Simulation summary

Q: What does HSE06 with spin–orbit coupling give for Pt5InAs (P4/mmm)?
A: The intrinsic Seebeck coefficient along the a axis at 300 K is -3 uV/K, the intrinsic Seebeck coefficient along the a axis at 600 K is -4 uV/K, the intrinsic Seebeck coefficient along the a axis at 900 K is -5 uV/K, the undoped thermopower at 300 K with ∇T along c is -1 uV/K, the undoped thermopower at 600 K with ∇T along c is -3 uV/K and the undoped thermopower at 900 K with ∇T along c is -7 uV/K.

Q: What does DFT (r2SCAN) give for marcasite-type RuTe2?
A: The mean on-site interatomic force constant (IFC) for Ru is 234 N/m and the mean on-site interatomic force constant (IFC) for Te is 185 N/m.

Task: estimate the HSE06 with spin–orbit coupling result for W2Se3S (P-6m2).
Answer: intrinsic Seebeck coefficient at 600 K with DOS scattering -498 uV/K and intrinsic Seebeck coefficient at 900 K with DOS scattering -370 uV/K

Task: estimate the r²SCAN+rVV10 result for In2(N2H6)F8·2H2O (P-1).
Answer: mean on-site interatomic force constant (IFC) for N 989 N/m, mean on-site interatomic force constant (IFC) for H 238 N/m, mean on-site interatomic force constant (IFC) for In 323 N/m, mean on-site interatomic force constant (IFC) for O 552 N/m and mean on-site interatomic force constant (IFC) for F 107 N/m